DFT results

With CHGNet 0.3.0 (machine-learned potential), we obtain for triclinic Sc<sub>4</sub>Al<sub>4</sub>SO<sub>11</sub> [P1] (near pair) an interaction energy of the pair (negative for attraction) of -0.361 eV.
Calculations on triclinic Cu<sub>4</sub>Zn<sub>2</sub>Sn<sub>2</sub>TeS<sub>5</sub>Se<sub>2</sub> [P1] (dopant pair: middle) with r2SCAN+D3(BJ)-ATM yield an interaction energy of the pair (negative for attraction) of 0.021 eV.
Calculations on Mn3Ir2Pt10Ga [P4mm] (middle pair) with LDA (remark: doubtful: it includes the strain energy of another functional's geometry) yield an interaction energy of the pair (negative for attraction) of 0.122 eV.
With r2SCAN, we obtain for trigonal Mg<sub>6</sub>La<sub>3</sub>Zn<sub>3</sub>AsP<sub>8</sub> [P31m] (near pair) (remark: doubtful: the cell, or its vacuum, may be too small for this result) an interaction energy of the pair (negative for attraction) of 0.013 eV.
With PBEsol, we obtain for monoclinic HfSc<sub>8</sub>Ge<sub>3</sub>N<sub>3</sub> [Cm] (distant pair) (remark: doubtful: the reference from which the result counts may be unsound) an interaction energy of the pair (negative for attraction) of 0.190 eV.
Calculations on monoclinic Cd<sub>4</sub>Zn<sub>3</sub>SeS<sub>6</sub> [C2] (dopant pair: middle) with optB88-vdW (remark: doubtful: it includes the strain energy of another functional's geometry) yield an interaction energy of the pair (negative for attraction) of 0.005 eV.
Calculations on monoclinic Pt<sub>6</sub>NbAl<sub>8</sub> [Cm] (dopant pair: middle) with r2SCAN+SOC (remark: doubtful: it includes the strain energy of another functional's geometry) yield an interaction energy of the pair (negative for attraction) of -0.902 eV.
Calculations on monoclinic Na<sub>6</sub>P<sub>2</sub>SbSe<sub>7</sub> [Cm] (dopant pair: middle) with HSE12s (remark: doubtful: it includes the strain energy of another functional's geometry) yield an interaction energy of the pair (negative for attraction) of -0.501 eV.
With vdW-DF2, we obtain for orthorhombic Ba<sub>12</sub>Sr<sub>3</sub>P<sub>2</sub>Te<sub>13</sub> [Fmm2] (near pair) (remark: doubtful) an interaction energy of the pair (negative for attraction) of -0.019 eV.
Calculations on triclinic Sr<sub>2</sub>Cd<sub>11</sub>C<sub>13</sub>N<sub>26</sub> [P-1] (distant pair) with PBEsol yield an interaction energy of the pair (negative for attraction) of -0.044 eV.
Calculations on W9Sn2Pt16 [Immm] (close pair) with r2SCAN (remark: doubtful) yield an interaction energy of the pair (negative for attraction) of -0.238 eV.
Calculations on monoclinic Sn<sub>2</sub>Ge<sub>2</sub>AsO<sub>7</sub> [Cm] (dopant pair: middle) with SevenNet-l3i5 (machine-learned potential) yield an interaction energy of the pair (negative for attraction) of -2.514 eV.